RPBE ΔSCF on r2SCAN+rVV10 geometries run on adsorbate-free Ru (0001) facet, surface Ru atom (bonded to 9 Ru, and to N of the adsorbate; 0.1 Å above the adsorbate-free surface's top heavy atom; one of 2 alike) beside reacted SiH(NMe2)3 (split into C6H18N3Si (on Ru) and H (on Ru)), coverage 0.99 per nm² (remark: its lab check passed, but had no case like this; other products may be lower) finished: core-level Ru 3d5/2 binding energy (from the Fermi level, calibrated to one measured line) = 279.85 eV, core-level Ru 3d5/2 binding-energy shift (relative to the substrate's own line) = -0.15 eV
r2SCAN ΔSCF on r2SCAN+rVV10 geometries run on pristine RuAl(110), surface Ru atom (bonded to 6 Al and 4 Ru, and to C and O of the adsorbate; 0.1 Å above the adsorbate-free surface's top heavy atom) beside intact adsorbed CF3COOH, coverage 1.00 per nm² (remark: its lab check passed, but had no case like this; its calibration, in a metal, may not carry over) finished: core-level Ru 3d5/2 binding energy (from the Fermi level, calibrated to one measured line) = 279.20 eV